Simulation summary

clean a-HfO2 surface, full inhibitor layer of (dimethylamino)trimethylsilane (bound by SiMe3(NMe2) → SiC3H9* + C2H6N*), 1.19 nm² supercell, coverage of 0.8 molecules/nm² by r2SCAN+rVV10 (remark: one more molecule would fit; one patch of a glass that a learned potential made; sensitive to the site) => mean length of the Si-O bonds to the surface 1.68 Å, mean Bader charge of a molecule's largest adsorbed fragment 0.85 e, change in the cell's dipole moment from the uninhibited surface (positive if its positive end points outward) 0.61 e Å
wurtzite AlN with Ta replacing Al at the 180° domain wall on (10-10), zigzag inversion domain wall IDB*, defect charge +2, one defect in every 185 Å² of wall plane, wall held planar throughout its motion by PBEsol on r2SCAN+rVV10 geometries (remark: not checked against measurements; uncorrected for its images' field, which can attract the wall) => barrier for the wall to step through the defect (easier direction) 4.763 eV, barrier for the wall to step through the defect (harder direction) 4.925 eV, highest overall climb for the wall to pass the defect (easier direction) 5.709 eV, highest overall climb for the wall to pass the defect (harder direction) 5.709 eV
intermetallic NiAl (Pm-3m, #221), Br trapped at a vacancy of Al, Br coordination: 8 Ni + 6 Al by r2SCAN (remark: not checked against measurements; the small cell strains the interstitial, raising its energy; the lone vacancy reconstructs, with one Ni atom moved from its own site to a site of Al) => binding energy of interstitial Br to the vacancy (positive if they attract, without zero-point energy) 5.56 eV, binding energy of interstitial Br to the vacancy (positive if they attract, with zero-point energy) 5.59 eV
polar orthorhombic (Pca21) Hf0.5Zr0.5O2 with In on 12.5% of the cation sites and Ta on 12.5% of the cation sites, stress-free, one quasi-random Hf12Zr12In4Ta4O64 cell, single domain, axis 1 the long one and 3 along the polarization as counted from fluorite by r2SCAN+rVV10 => clamped-ion piezoelectric constant e33 0.62 C/m², internal-strain part of the piezoelectric constant e33 -2.31 C/m², clamped-ion elastic constant C33 436 GPa
bare Ru(0001), Si atom (in C8H20N2Si; bonded to 2 N, and to 2 Ru of the surface) of reacted SiH2(NHtBu)2 (split into C8H21N2Si (on Ru) and H (on Ru)), coverage 0.63 per nm² by r2SCAN on r2SCAN+rVV10 geometries (remark: other products may be lower) => Bader charge of Si (ground state) 2.13 e, Bader charge of Si (with the core hole, counting its charge) 1.37 e, adsorbate's gain of Bader electrons with the core hole (which overstates the charge transfer) 1.49
amorphous SiO2 with 4.1 OH per nm², band of the Si-O stretch of OH bonded to Si (mixed with the motion of the slab's own bonds; 2 modes per cell) at the reacting site after the step O-H* + O-SiMe2(NMe2)* → (O)2SiMe2* + HNMe2 (earlier: SiMe2(NMe2)2 binds at O-H and loses NMe2 as HNMe2), 1.5 nm² cell by PBEsol (remark: not checked against measurements; one small patch, and a learned potential made the glass; the product may have lower forms) => infrared intensity (per cell, field normal to the surface) 70 km/mol
zinc-blende SiGe, B_i center, ordered alloy, total magnetic moment 1 μB for q = 0 and 0 μB for q = -1, metastable configuration for q = 0 by r2SCAN + one-dimensional multiphonon theory with HSE06 coupling (remark: one charge is never the lowest (negative U); from an extrapolated curve; such values missed their lab check badly, and real capture can be far faster) => direct multiphonon capture cross-section at 300 K (electron capture at charge 0) 8.5e-15 cm²
gas-phase dissociative electron attachment e⁻ + HfEtCl2 → HfEtCl + Cl⁻ by B2GP-PLYP-D3(BJ)//ωB97X-D3(BJ) (remark: not checked against measurements; the spin-orbit correction may lower a closed shell slightly too much) => thermochemical threshold energy at 0 K 1.70 eV
periodic bulk crystal of InF3 (R-3c), etch reaction InF3(s) + 3 HBr(g) → InBr3(g) + 3 HF(g) by r2SCAN+rVV10 => overall reaction energy per atom removed 1.16 eV
surface decomposition of AlH3Cl* to AlH3* + Cl* on the Al termination of RuAl(100) by harmonic transition-state theory on r2SCAN+rVV10//rev-vdW-DF2 (remark: the same calculation in rev-vdW-DF2 missed its lab check on barriers) => log10 of the forward rate constant in s⁻¹ (200 °C) 5.4, log10 of the forward rate constant in s⁻¹ (300 °C) 6.8, log10 of the forward rate constant in s⁻¹ (400 °C) 7.8, log10 of the backward rate constant in s⁻¹ (300 °C, per site at unit coverages) 10.1
amorphous indium zinc oxide with an atomic In:Zn ratio of 1:5, O atom (neighbours Zn at 1.95 Å (which has 4 O), Zn at 2.04 Å (5 O), Zn at 2.05 Å (4 O), Zn at 2.11 Å (4 O); 1.92 Å from the defect) at an O vacancy (charge +2; the missing O was bonded to 4 Zn; nearest metals Zn at 1.9 Å, Zn at 2.0 Å, Zn at 2.1 Å, Zn at 2.5 Å and Zn at 2.9 Å) by HSE06 on r2SCAN geometries (remark: such values missed their lab check; a learned potential made the glass) => quadrupole coupling C_Q of ¹⁷O 1.57 MHz, field-gradient asymmetry η 0.53
second intermediate in the aqueous cleavage of the Nb-N bond of NbO(OH)2-NHNbO(OH)2 (a cluster model of the oxidised surface of a nitride of Nb) by H2O2 (keeping its O-O bond), 3 further explicit waters, etchant at 1 mol/L, a path on which the metal first binds the new group; at this point: with the bond whole and a new group other than water on the metal by ωB97M-V/SMD//B3LYP-D4 => Nb-N Wiberg bond order (bond to the leaving group) 0.46, intrinsic atomic orbital charge on the central Nb 1.83 e, intrinsic atomic orbital charge on the leaving N -0.96 e
N substituting for O, with F added, near the a-Al2O3/a-InGaZnO4 interface, distance from interface 1 into the amorphous InGaZnO4: 6.5 Å by r2SCAN (remark: one site in one model; includes a wider rearrangement of the stack; its depth differs with its charge; not checked against measurements) => binding energy (positive if bound) relative to a free F atom (charge +3 before and after) 3.43 eV, binding energy (positive if bound) relative to a free F atom (charge +1 before and after) 3.22 eV
free pair of neutral arsenic and zirconium atoms, best candidate found for the electronic ground state by scalar-relativistic r2SCAN => highest occupied orbital energy (0.7 Å apart) -4.18 eV, highest occupied orbital energy (0.8 Å apart) -3.76 eV, highest occupied orbital energy (0.9 Å apart) -3.26 eV, highest occupied orbital energy (1 Å apart) -2.75 eV, highest occupied orbital energy (1.1 Å apart) -3.67 eV, highest occupied orbital energy (1.2 Å apart) -3.76 eV
clean Ge(100)-p(2×2) with buckled dimers, C atom (in C9H24HfN3; bonded to 3 H and C; C-C 1.52 Å) of the adsorbed product of the step Hf(NEtMe)4 → Hf(NEtMe)3* + NEtMe*, coverage = 0.78/nm2 by r2SCAN ΔSCF on r2SCAN+rVV10 geometries (remark: its lab check passed, but had no case like this; the product may have lower forms) => core-level C 1s binding energy (from the vacuum level of the adsorbate-free surface, calibrated to one measured line) 290.48 eV
an isolated pair of neutral As and La atoms, lowest electronic state found, head-on collision, by centre-of-mass energy by scalar-relativistic LDA (remark: not checked against measurements) => distance of closest approach (at 1000 eV) 0.673 Å, distance of closest approach (at 3000 eV) 0.4754 Å